First-principles data

Calculations on B4P2AsSb (P-4m2, tetragonal) (under uniaxial strain of -1.5% in the [001] direction) with DFT-r2SCAN yield an E_strained − E_unstrained of 2.647 meV/atom and a uniaxial stress (+ tensile, − compressive) of -4.034 GPa.
Calculations on NaAgAl2S4 (I-4, tetragonal) (+2% biaxial strain parallel to (001)) with N12 yield an E_strained − E_unstrained of 2.288 meV/atom and an average in-plane stress (σxx + σyy)/2 (tensile > 0) of 0.891 GPa.